Computed values

[PET-OMat-S (machine-learned potential)] Rh2CuNiAl2 [Cmcm]: ΔHf = -0.28 eV atom⁻¹
[PBEsol] Y3Sc2SiTe5 [C2/m]: volume = 28.4 Å³ per atom
[r2SCAN] Cd2SeTe [P3m1]: volume = 32.0 Å³ per atom
[HSE06] Fe2HfSr3O9 [P4/mmm, No. 123]: computed band-gap energy = 0.00 eV